First-principles data

tin molybdenum sulfide (SnMoS₄) (space group Pmmn), S-site As (next to 2 Mo and 1 Sn), substitution level 1/16
functional: optB88-vdW
remark: doubtful: it includes the strain energy of another functional's geometry
substitution energy: 1.11 eV

ordered Cd₀.₅Zn₀.₅O(110) (space group P4/mmm), 6.8 Å thick film
functional: MACE-MPA-0 (machine-learned potential)
surface energy: 0.40 J/m2

iron nickel boride (FeNiB₂) (space group P2₁/m)
functional: DFT-PBEsol
lattice constant a: 3.924 Å
lattice constant b: 3.016 Å
lattice constant c: 5.200 Å

ordered Ta₀.₅Nb₀.₅WO₄ (space group Cmm2)
functional: DFT-PBEsol
density of states within about 0.4 eV of the Fermi level: 0.378 states/eV per atom

ordered SnSi₁.₅Ge₁.₅C(11-20) (space group R3m), 3.7 Å thick film
functional: DFT (LDA)
ionization potential: 4.61 eV

TiMoAl₄ intermetallic (space group Amm2), neutral Ti-site vacancy, biaxial ε_∥ = -1%, (010) plane in the ordered lattice's basis, cell size 36 atoms, μ_i at pure-element values
functional: DFT (LDA)
remark: doubtful: it includes the strain energy of another functional's geometry
formation energy: 2.03 eV

NbW₂Mo₃ intermetallic (space group Cmm2), (010) face, 6.8 Å thick film
functional: DFT-PBE
density of states within about 0.2 eV of the Fermi level: 0.908 states/eV per atom

Ga3Al2As5 (space group Imm2), (100) surface, 8.1 Å film
functional: DFT-PBE
mean distance to the nearest neighbour: 2.470 Å
distance between the film's outermost nuclei: 6.635 Å
shortest distance between two atoms: 2.449 Å

PdSe2 (space group Pa-3), As substituting for Se, 1 in 16
functional: DFT-PBEsol
remark: doubtful: it includes the strain energy of another functional's geometry
substitution energy: -0.27 eV

ordered Sn₀.₅Ge₀.₅ (space group P3m1), Ge-site As (site 2 of 3), substitution level 1/12
functional: PET-OMat-S (machine-learned potential)
substitution energy: 0.10 eV

sodium tetraselenophosphate (space group P-42₁c), P-site Sb, substitution level 1/4
functional: PBEsol+D3
remark: doubtful: it includes the strain energy of another functional's geometry
substitution energy: 0.41 eV

hafnium titanium niobium nitride (HfTi₂Nb₃N₆) (space group Pmm2)
functional: DFT-PBE
calculated band gap: 0.00 eV

CaCd3, (111) film, about 13 Å thick, with Bi for the outermost Ca
functional: revPBE
work function: 3.66 eV

rutile tin(IV) oxide(100), 7.1 Å thick film
functional: DFT-PBEsol
surface energy: 1.30 J/m2

Al5GaN6 (space group P31m), C substituting for N (site 2 of 3), 5.56% C
functional: PBE0@PBE
calculated widest gap near the Fermi level: 3.006 eV
calculated gap between filled and empty levels: 1.946 eV
net spin moment of the cell: 1 μB
largest spin moment on one atom: 0.173 μB

gallium monosulfide (space group R-3m), free-standing 2D crystal, 4 layers thick
functional: DFT (LDA)
electron affinity: 4.09 eV